monoclinic Sc$_2$SbAsS$_6$ (space group Pm) / r2SCAN+D3(BJ) / mass per unit volume 3.572 g/cm3 / mean nearest-neighbour distance 2.475 Å / lattice parameter a 6.659 Å / cell parameter along the b axis 3.674 Å / lattice parameter c 9.101 Å / interaxial angle β in the conventional cell 90.50 deg
monoclinic SrCa$_2$In$_2$As$_4$ (space group C2/m) / DFT-HSE06 / mass per unit volume 4.391 g/cm3 / mean nearest-neighbour distance 2.748 Å / lattice parameter a 14.42 Å / cell parameter along the b axis 4.284 Å / lattice parameter c 10.96 Å / interaxial angle β in the conventional cell 128.9 deg